non-crystalline InGaZnO4 formed by cooling at 270 kelvin per picosecond, O atom (bonded to 1 In, 1 Ga and 2 Zn; 3.80 Å from the defect) at interstitial H (charge -1; as a hydroxyl; nearest metals Ga at 2.6 Å, Zn at 2.6 Å, Ga at 2.7 Å, Zn at 2.7 Å and In at 3.0 Å) by DFT-r2SCAN (remark: not checked against measurements; a learned potential made the glass; it may ionize in a larger cell; metals trap two of the electrons, and in HSE06 such forms are almost never as stable as charge +1; includes a lasting rearrangement of the glass; without the cell's charged background, about 0.2 eV higher per unit of positive charge; with the core hole its sign may differ) => ΔEB(O 1s, initial state) with respect to the pristine-film O average -0.08 eV, change in the atom's initial-state O 1s binding energy on introducing the defect -0.11 eV